Computed values

With r²SCAN+rVV10, we obtain for CuSe5Ta2 (Cmcm, #63) (spin polarization neglected) a ρ of 7.55 g/cm³, an E_coh per atom of 5.03 eV atom⁻¹ and a DOS at the Fermi level of 0.469 per eV per atom. Calculations on BiTa7 (P4/nmm, #129) (spin polarization neglected) with r2SCAN yield a ρ of 15.47 g/cm³, an E_coh per atom of 7.23 eV atom⁻¹ and a DOS at the Fermi level of 0.989 per eV per atom. With r²SCAN+rVV10, we obtain for BaInScTe4 (I-4, #82) a ρ of 5.04 g/cm³, an E_hull (compound itself excluded from the hull) of 156 meV/atom and an E_coh per atom of 3.89 eV atom⁻¹. Calculations on chalcopyrite copper aluminum sulfide with r²SCAN+rVV10 yield a ρ of 3.53 g/cm³, an E_hull (compound itself excluded from the hull) of -53 meV/atom and an E_coh per atom of 4.48 eV atom⁻¹. Experiment gives it a density of 3.47 g/cm³ (chalcopyrite). With r2SCAN, we obtain for Mn2NSi (P63/mmc, #194) a ρ of 5.59 g/cm³, an E_hull (compound itself excluded from the hull) of 315 meV/atom, an E_coh per atom of 4.33 eV atom⁻¹ and a DOS at the Fermi level of 0.26 per eV per atom. Calculations on I7ScTe (P-1, #2) with r²SCAN+rVV10 yield a ρ of 4.89 g/cm³, an E_hull (compound itself excluded from the hull) of 7 meV/atom and an E_coh per atom of 2.58 eV atom⁻¹. With r2SCAN, we obtain for CaO6Y2Zr (R3, #146) a ρ of 4.82 g/cm³ and an E_coh per atom of 6.99 eV atom⁻¹. With r²SCAN+rVV10, we obtain for RuSbTe4 (P63/mmc, #194) a ρ of 7.30 g/cm³, an E_hull (compound itself excluded from the hull) of 247 meV/atom, an E_coh per atom of 3.26 eV atom⁻¹ and a DOS at the Fermi level of 0.69 per eV per atom.